Calculated properties

ZrFeSb (F-43m), (110) surface / r2SCAN / electron work function 4.0 eV